Q: What does SevenNet-0 (machine-learned potential) give for Ba2CaTa2O8 (R-3m) (remark: doubtful: the cell and its end members may not have kept one structure)?
A: The mixing energy relative to Ba3Ta2O8 and Ca3Ta2O8 in the R-3m structure is 50.41 meV per atom.